Computed values

Formula & Symmetry & Theory & Mean distance from La to its 11 nearest neighbours [Å] \\
\hline
orthorhombic LaTh2Ir3Cd3 & Amm2 & DFT (r2SCAN) & 3.259 \\